First-principles data

When a vanadium atom occupying a Ti lattice site in AlTiLaGe2 in I-4m2 (site fraction 1/5) is calculated with GGA-PBEsol, the density of states within about 0.4 eV of the Fermi level is 0.756 states/eV per atom, the spin polarisation near the Fermi level is 3.51 %, the net spin moment of the cell is 1.264 μB and the largest spin moment on one atom is 1.202 μB.
When Cu2YMg in Fm-3m is calculated with r²SCAN, the lattice constant a is 6.617 Å, the density is 5.508 g/cm³, the mean distance to the nearest neighbour is 2.865 Å and the shortest distance between two atoms is 2.865 Å.